Calculations on rutile-structured TiO2 with Ti-site Sn substitution (1 in 8 f.u.) (P1 film, (101) orientation, epitaxially clamped to MoO2) with PBEsol (remark: not checked against measurements; for one orientation of the dopants) yield a lowest optical phonon frequency ω(Γ) for the 24-atom cell with no LO-TO correction of 72 1/cm and a highest zone-centre optical phonon frequency in the 24-atom cell without LO-TO splitting of 761 1/cm.